compound & space group & case & theory & V/N [A^3/atom] \\
\hline
SrPd2Sb2 & P4/nmm & - & PBE & 24 \\
ZrTaCu2 & P4mm & at 6 GPa & revPBE & 16 \\
AuCdSn$_{2}$ & #164 & - & PBEsol & 24 \\
TaSi$_{2}$CGe$_{2}$ & #156 & - & revPBE & 19 \\
Ag2InGe & Fm-3m & - & PET-OMat-S (machine-learned potential) & 20 \\
Ni$_{3}$Cu$_{3}$Sn$_{2}$ & #25 & 2 GPa & PET-OMat-S (machine-learned potential) & 13 \\
Sn$_{3}$Si$_{2}$C$_{3}$ & #6 & - & PBEsol & 17 \\
TaNbAsBi & #44 & 7.5 GPa & PBEsol & 19 \\